First-principles data

GeSSe₇Sn₃ in Cm by PET-MAD-S 1.6+D3(BJ) (machine-learned potential) => compression modulus 38 GPa